First-principles data

5-layer stack of WSe2 in AbA BcB AbA BaB CbC stacking, site order: bottom to top, uppercase = anion by r2SCAN+rVV10 => interlayer spacing between layers 1 and 2 from the bottom (nearest atomic planes) 3.279 Å, interlayer spacing between layers 2 and 3 from the bottom (nearest atomic planes) 3.273 Å, interlayer spacing between layers 3 and 4 from the bottom (nearest atomic planes) 3.259 Å, interlayer spacing between layers 4 and 5 from the bottom (nearest atomic planes) 3.279 Å